the reaction MoO2Cl2(g) + CH3OH(g) → Mo(s) + HCHO(g) + O2(g) + 2 HCl(g) by rev-vdW-DF2 (remark: this method missed its lab check, putting depositions too far uphill) -> electronic reaction energy 6.52 eV, reaction free energy with each gas at 1 bar (200 °C) 5.01 eV, reaction free energy with each gas at 1 bar (300 °C) 4.75 eV, reaction free energy with each gas at 1 bar (400 °C) 4.49 eV